At the r2SCAN with spin–orbit coupling level, tetragonal La$_{2}$CoAgN [P4/mmm, no. 123] shows an orbital moment of La for a-axis magnetisation of -0.005 Bohr magnetons, a m$_{orb}$(La) for M ∥ c of -0.008 Bohr magnetons, a m$_{orb}$(Co) for M ∥ c of 0.081 Bohr magnetons and a m$_{orb}$(N) for M ∥ c of -0.003 Bohr magnetons. At the r2SCAN with spin–orbit coupling level, orthorhombic Ca$_{2}$Co$_{2}$Ga [Immm, no. 71] shows a cobalt orbital moment m$_{orb}$ for the [1 −0.29 0] spin direction of 0.080 Bohr magnetons. According to r2SCAN with spin–orbit coupling, tetragonal TiFeRhPt [I$\bar{4}$m2, no. 119] has an orbital moment of Rh for a-axis magnetisation of 0.020 Bohr magnetons and an orbital moment of Pt for a-axis magnetisation of 0.036 Bohr magnetons. According to r2SCAN with spin–orbit coupling, rhombohedral Ni$_{3}$Pd$_{2}$AuSe$_{8}$ [R3m, no. 160] has a m$_{orb}$(Au) for M ∥ c of 0.012 Bohr magnetons.